K₃NaP₂O₆F₂ (P3̄m1), neutral F vacancy (VF), 42-atom supercell; DSH; calculated largest eigenvalue gap in the neighborhood of the Fermi level 5.729 eV; calculated HOMO-LUMO gap 5.729 eV; cell spin magnetic moment 1 μ_B; maximum site-projected spin moment 0.108 μ_B